crystal & symmetry & case & functional & remark & result \\
\hline
W2Mo2Co & Cm & (010) surface, 4.7 Å film & DFT (PBEsol) & - & electronic density of states near the Fermi level (within about 0.2 eV) 1.278 states/eV per atom; spin polarisation in the vicinity of the Fermi level -13.03 %; highest spin moment of any atom 0.882 Bohr magnetons \\
Y8SbTe4Se3 & R-3m & neutral C interstitial, 32-atom cell & r2SCAN+rVV10 & - & electronic density of states near the Fermi level (within about 0.4 eV) 0.359 states/eV per atom \\
Nb$_{4}$SnC$_{2}$S (11$\bar{2}$0) surface & P$\bar{6}$m2 & 4.9 Å film & HISS & - & E$_{vac}$ − E$_{F}$ 3.83 eV \\
ordered Mg$_{0.125}$Zn$_{0.875}$O & Cm & neutral O vacancy defect (site 3 of 6), 32-atom cell & DFT (r2SCAN) & - & average outward displacement of the defect's nearest neighbors -0.133 Å; largest atomic shift in the host crystal 0.250 Å \\
Mg$_{6}$PtIn$_{2}$ & P31m & Ga incorporated on the In sublattice, 1 in 12 & mBEEF & - & electronic density of states near the Fermi level (within about 0.4 eV) 0.352 states/eV per atom \\
FrCdCl$_{3}$ & Pm$\bar{3}$m & neutral Fr vacancy defect, 40-atom cell, from the pure elements & DFT (PBEsol) & - & defect formation energy 5.32 eV \\
VWMoRu & F$\bar{4}$3m & - & MS1 & doubtful: it includes the strain energy of another functional's geometry & E$_{f}$ -0.11 eV per atom \\
MgVN$_{2}$ (10$\bar{1}$0) surface & R$\bar{3}$m & 6.7 Å film & r2SCAN+D3(BJ)-ATM & - & total magnetic moment per atom 0.25 μB/atom \\
MgSc$_{2}$O (11$\bar{2}$0) surface & R3m & 9.6 Å film & v2-sregTM & - & computed energy band gap 0.00 eV \\
ZrVO$_{4}$F & C2/m & neutral F vacancy defect, 28-atom cell & DD-RSH-CAM & - & computed maximum gap around the Fermi energy 3.067 eV; M$_{tot}$ per cell 1 Bohr magnetons; highest spin moment of any atom 0.461 Bohr magnetons \\
Au2Sn2Sb & Cmc21 & (010) surface, 6.3 Å film & DFT (r2SCAN) & - & E$_{vac}$ − E$_{F}$ 4.39 eV \\
Co$_{2}$NiTe$_{6}$ & P$\bar{3}$1m & ultrathin sheet, 2 layers & vdW-DF & - & electronic density of states near the Fermi level (within about 0.2 eV) 0.485 states/eV per atom \\
Si$_{3}$CGe$_{2}$ (11$\bar{2}$0) surface & P3m1 & 7.3 Å film & rev-vdW-DF2 & - & E$_{vac}$ − E$_{F}$ 4.76 eV \\
SnPO$_{3}$F & P2$_{1}$/c & ultrathin sheet, 1 layer & DFT (r2SCAN) & doubtful: it includes the strain energy of another functional's geometry & E$_{f}$ -2.22 eV per atom \\
Mg$_{2}$ZrRh & F$\bar{4}$3m & - & DFT (PBEsol) & - & electronic density of states near the Fermi level (within about 0.4 eV) 0.867 states/eV per atom \\
SrLaRh$_{2}$N$_{2}$ & P$\bar{4}$m2 & P incorporated on the N sublattice, 1 in 8 & mBEEF & - & electronic density of states near the Fermi level (within about 0.4 eV) 0.394 states/eV per atom \\